Calculated properties

Task: estimate the PBEsol result for LaCoGeN(100) surface [P4/nmm] (3.8-Å-thick slab).
Answer: total magnetic moment per atom 0.20 μB per atom

Task: estimate the PBEsol result for BaSn5Te6 [C2/m].
Answer: V/N 33.0 Å³ per atom

Q: What does HSEsol give for Pb substituting for Sb in BaSbAs2 [C2/m] (1 in 8)?
A: The N(E) within ~0.4 eV of EF is 0.115 states/eV per atom.

Q: What does PBEsol give for Pb substituting for Al in LaYAl2 [P4/mmm] (1 in 16)?
A: The energy of substitution is -0.11 eV.